Computed values

compound  case  functional  remark  binding energy offset of the nickel 2p3/2 photoemission peak from the substrate's own peak [eV]
clean (010)-oriented NiSi surface (Pnma convention, b shorter than a and c)  surface Ni atom (bonded to 4 Si, and to S of the adsorbate; 0.3 Å above the adsorbate-free surface's top heavy atom) beside intact adsorbed BuSH, adsorbed at a surface density of 0.89 × 10¹⁴ per cm²  RPBE ΔSCF on r²SCAN+rVV10 geometries  its lab check passed, but had no case like this; the thin slab distorts; the surface is metastable, as it has a lower form; at best metastable, as a reacted form is lower  -0.63